Simulation summary

MoTaNb2W4 (C2/m) by r²SCAN => atomic volume 17 Å3/atom
SiGe7 (P-4m2), at 3 GPa by GGA-PBEsol => atomic volume 22 Å3/atom
Mg2HgZn2Te5 (I-4m2) by GGA-PBEsol => atomic volume 31 Å3/atom
Sc2TaVO8 (Amm2) by r²SCAN => atomic volume 14 Å3/atom
NiRuAl3 (Cmcm, #63) by GGA-PBEsol => atomic volume 13 Å3/atom
SnHfS2Se2 (C2/m, #12) by rev-vdW-DF2 => atomic volume 24 Å3/atom
MoIr3Pt4 (I4/mmm, #139) by PET-OMat-S (machine-learned potential) => atomic volume 15 Å3/atom
Lu8O8H7F (R3m) by r²SCAN+SOC => atomic volume 12 Å3/atom
Mo4V (I4/m) by GGA-PBEsol => atomic volume 15 Å3/atom
In2GaS (Cmcm, #63), -2% isotropic strain within the (010) plane by r²SCAN => atomic volume 22 Å3/atom
CSe2 (Cmce) by HSE06+D3 => atomic volume 33 Å3/atom
ZrPd2Al (P6_3/mmc, #194) by PET-OMAD-S (machine-learned potential) => atomic volume 17 Å3/atom